{"formula": "Nb-Rh-Al compound NbRh2Al3", "sg": "P4/mmm", "case": "(110)-oriented surface, 4.2 Å film", "xc": "HSE06", "remark": "doubtful: the k-mesh, or the interpolation on it, may be too coarse", "workfunction [eV]": 4.42}
{"formula": "tungsten nickel phosphide (WNiP)", "sg": "P31m", "case": "arsenic substitutional on phosphorus (3-fold site), 1 in 9", "xc": "WC", "remark": "doubtful: it includes the strain energy of another functional's geometry", "substitution energy E_sub [eV]": 1.62}